First-principles data

r2SCAN+rVV10 predicts that RbY<sub>3</sub>Te<sub>8</sub> (P2<sub>1</sub>/c, monoclinic) has a formation energy per atom of -1.27 eV atom⁻¹.
r2SCAN gives KBa<sub>3</sub>Sr<sub>2</sub>Mn<sub>6</sub>O<sub>18</sub> (P6<sub>3</sub>/mcm, hexagonal) a cell volume per atom of 12.2 Å³/atom.
HSE06 predicts that Al3AsS3 (Cmc21) has a calculated energy gap of 3.29 eV.
the study of doping limits (r2SCAN+rVV10, against HSE06's band edges) gives Sr2PdO3 (Pmm2) a Fermi-level limit for hole doping, measured upward from the top of the valence band of -0.26 eV and a CBM energy minus n-type Fermi-level pinning energy of -0.20 eV.
HSE06 gives GaSnTaO6 (P42nm) a minimum vertical separation between the two lowest conduction bands near the CBM (HSE06, up to 5 eV) of 1.02 eV.
r2SCAN+rVV10 gives Ag<sub>7</sub>ZnMnIn<sub>7</sub>Te<sub>12</sub>Se<sub>4</sub> (P1, triclinic) a rigidity modulus of 14 GPa and an E of 38 GPa.
r2SCAN+U+rVV10 gives MnMoTeO6 (P21212) a cell volume per atom of 13.3 Å³/atom.
r2SCAN predicts that Be<sub>3</sub>ScN<sub>3</sub> (R-3, rhombohedral) has a mass density of 3.24 g/cm3, an energy relative to competing phases of 110 meV/atom and a cohesive energy (E<sub>coh</sub>) of 5.62 eV atom⁻¹.
r2SCAN gives Ta<sub>26</sub>CuC<sub>27</sub> (Fm-3m, cubic) (without spin polarization) a formation energy per atom of -0.62 eV atom⁻¹.
r2SCAN gives the (105) surface of ZrGeSi (I41/amd) a surface energy γ of 1.34 J m-2.
PBEsol predicts that a neutral O-site vacancy in AgPbRu<sub>2</sub>O<sub>7</sub> (Imma, orthorhombic) (O-rich growth conditions) has a defect formation energy of 1.21 eV.
r2SCAN gives HfNbC (P3m1) a calculated energy gap of 0.00 eV.